Compound  Case  Functional  Remark  (+1/-1) charge transition level above the VBM of amorphous In2O3 [eV]  (+1/-1) charge transition level below the CBM of amorphous In2O3 [eV]  (+1/-1) charge transition level above the VBM of amorphous HfO2 [eV]  (+1/-1) charge transition level below the CBM of amorphous HfO2 [eV]
interstitial H near the a-HfO2/a-In2O3 interface  3.4 Å from interface 1 in a-HfO2, bonded to 1 O for q = +1 and to 2 Hf for q = -1  DFT-HSE06  one site in one model; one charge is only metastable; not converged with the cell's size; its depth differs with its charge; this method missed its lab check  3.26  -1.23  3.54  2.02